Computed values

Compound & System & Theory & Remark & Arrhenius E_des for intact molecular desorption at 250 °C [eV] & lg(k_des/s⁻¹), molecular desorption, T = 150 °C & lg(k_des/s⁻¹), molecular desorption, T = 250 °C & lg(k_des/s⁻¹), molecular desorption, T = 350 °C & lg(k_des/s⁻¹), molecular desorption, T = 450 °C \\
\hline
amorphous HfO2 with 6.7 OH/nm² & Si3H8 adsorbed, simulation cell cross-section 1.19 nm² & transition-state theory on ωB97M-V//r2SCAN+rVV10 & not checked against measurements; one patch of a glass that a learned potential made & 0.77 & 7.8 & 9.6 & 10.8 & 11.6 \\